1. Hg6Cd2Se3STe4 (space group No. 6): HSE06 calculated band gap 0.00 eV